Crystal	System	Method	Hirshfeld charge of the magnesium atom [e]	Least positive Hirshfeld charge on one cyclopentadienyl ligand [e]	Most positive Hirshfeld charge on one cyclopentadienyl ligand [e]	net charge on the ammine ligand from Hirshfeld population analysis [e]
gaseous MgCp2(NH3)	name: amminebis(cyclopentadienyl)magnesium	ωB97X-D3(BJ)	0.48	-0.34	-0.33	0.20